DFT results

[HSE06] As₅Ga₄In₂P (P3m1), substitutional germanium on the indium site (next to 1 As and 3 P), 1 of 8 replaced (remark: doubtful: it includes the strain energy of another functional's geometry): ΔE_sub = 1.47 eV
[r2SCAN] zinc blende ZnO, substitutional silver on the zinc site, 1 of 16 replaced: ΔE_sub = 4.19 eV
[HSE06] N₇NbTa₆ (Pm), substitutional hafnium on the tantalum site (site 2 of 3), 1 of 12 replaced: ΔE_sub = 0.10 eV
[vdW-DF-cx] Ba2NiP (R3m), Sr substituting for Ba (site 2 of 2), 1 in 14 (remark: doubtful: it includes the strain energy of another functional's geometry): ΔE_sub = -0.11 eV